{"compound": "amorphous Al2O3 with 7.2 OH per nm²", "system": "reaction [C4H7O2]* + Mo(CO)6 → [C4H7O2]Mo(CO)5* + CO at a full inhibitor layer of butanoic acid (bound by nPrCOOH + OH* → C4H7O2* + H2O; 4.5 per nm²), 1.11 nm² cell, gas at 10 Pa", "method": "transition-state theory on r2SCAN+rVV10", "remark": "not checked against measurements; one patch of a glass that a learned potential made; the slab has a lower form; with estimated vibrations", "activation energy of the reaction from the adsorbed state, from the local Arrhenius slope at 250 °C [eV]": 1.63, "log10 of the pre-exponential factor for the reaction from the adsorbed state in s⁻¹ at 250 °C": 12.3, "lg(k/s⁻¹) for the reaction starting from the adsorbed state, 250 °C": -3.4, "log10(k_−1/s⁻¹) for the reverse step at 250 °C": 9.9, "log10 of the probability of reaction per gas-surface collision at 250 °C": -16.1}
{"compound": "amorphous InGaZnO4 with 6.9 OH per nm²", "system": "surface Ga atom (bonded to 4 O, and to N of the adsorbate; 1.0 Å below the adsorbate-free surface's top heavy atom) beside intact adsorbed SiH3(NMe2), coverage 0.86 per nm²", "method": "PBEsol ΔSCF on r2SCAN+rVV10 geometries", "remark": "its lab check passed, but had no case like this; one small patch, and a learned potential made the glass; the surface is metastable, as it has a lower form; partly dissociated, with a bond stretched by over 18%", "ΔBE(Ga 2p3/2) vs. the substrate peak [eV]": 0.22}
{"compound": "bare Ru(0001)", "system": "tricarbonyl(1,3-cyclohexadiene)ruthenium adsorbed on a full inhibitor layer of butylphosphonic acid (bound by BuPO3H2 → PC4H10O3* + ½ H2; 5.7 per nm²), 1.57 nm² cell, gas at 10 Pa", "method": "transition-state theory on optB88-vdW//r2SCAN+rVV10", "remark": "not checked against measurements; the reference layer relaxed to a lower form; with estimated vibrations", "lg θeq for molecular adsorption at 250 °C, with no reactions considered": -7.8}
{"compound": "Re(0001) with 1.0×10¹⁴ cm⁻² Cl adsorbed on the terrace", "system": "etch step *ReCl3 + *Cl → ReCl4(g) (the Re is an adatom, and takes Cl from the terrace), 1.05 nm² cell", "method": "r2SCAN+rVV10", "remark": "not checked against measurements; a higher saddle may lie on the way; the open-shell product is less sure", "effective barrier including desorption, defined as the largest rise from any state to a later state [eV]": 6.05}